DFT results

1. 3R-calcium digermanide (space group R-3m, no. 166): HSE06+SOC electrical conductivity per relaxation time σ/τ of the undoped material at 300 K 71 ×10¹⁸ per Ω m s, electrical conductivity per relaxation time σ/τ of the undoped material at 600 K 72 ×10¹⁸ per Ω m s, electrical conductivity per relaxation time σ/τ of the undoped material at 900 K 74 ×10¹⁸ per Ω m s
2. GeTa2O6 (space group Cc, no. 9), W_Ta, 4a (0.33, 0.25, 0.03): r²SCAN with HSE06 band edges zero-phonon energy for hole capture at a centre of charge 0 2.25 eV, reorganisation energy λ for hole capture by a centre of charge 0 0.79 eV, mean energy of the phonons coupled to hole capture by a centre of charge 0 88 meV, lower-bound Huang-Rhys factor for capture of a hole by the defect with charge 0 9.0, classical activation barrier to radiationless hole capture at a centre of charge 0 0.67 eV, free-to-bound emission peak (radiative hole capture, initial q = 0) 1.46 eV